DFT results

high-temperature clinoenstatite (MgSiO3) (space group C2/c)
functional: PBE0
calculated bandgap energy: 7.3 eV
experiment: MgSiO3 (enstatite, Pbca): band gap = 8.8 eV (300 K, normal-incidence specular reflectance)

SbSe10Ta3 (space group P4mm)
functional: DFT (LDA)
calculated bandgap energy: 0.0 eV

ZrV3Si8 (space group C222), on the lattice of ZrTi3Si8
functional: DFT-PBEsol
calculated bandgap energy: 0.0 eV

ZrNbTi2Si4 (space group Cmmm)
functional: DFT-PBEsol
calculated bandgap energy: 0.0 eV

B1 calcium sulfide, at 6 GPa
functional: GW (G0W0@LDA)
calculated bandgap energy: 4.0 eV
experiment: CaS (Fm-3m) at ambient pressure: band gap = 4.4 eV (indirect)

Ga2N3Y (space group P-3m1)
functional: WC
calculated bandgap energy: 1.1 eV

VO (space group R-3m), -0.5% uniaxial strain along [0001]
functional: DFT-PBE
calculated bandgap energy: 0.8 eV

NiPt (space group P-6m2), on the lattice of NiAg
functional: DFT-PBEsol
calculated bandgap energy: 0.0 eV
experiment: unstrained Pt0.5Ni0.5 (alloy, disordered fcc, Fm-3m): band gap = 0 eV (a metal, no gap)

niobium pentoxide (space group Pbam)
functional: PBE+D2
calculated bandgap energy: 2.6 eV
experiment: Nb2O5 (orthorhombic, Pbam): band gap = 3.5 eV

AsNbP3W (space group Cm), at 4 GPa
functional: revPBE
calculated bandgap energy: 0.0 eV

ordered Sn0.0625Ge0.5625Si0.375 (space group P3m1), +2.4% biaxial strain in the (0001) plane
functional: DFT-HSE06
remark: doubtful: the step to a band edge, which was taken from another method's bands, may not hold here
calculated bandgap energy: 0.0 eV

Ag2IBr (space group P4/mmm)
functional: DFT-PBE
calculated bandgap energy: 0.0 eV